| crystal | method | remark | highest zone-center phonon [cm-1] |
|---|---|---|---|
| delta-NbN | DFT-r2SCAN | without LO-TO splitting | 354 |